At the PBE+D3(BJ) level, the cubic boron arsenide (110) surface (#216) (11.8 Å thick film) shows a VBM depth below vacuum of 5.05 eV.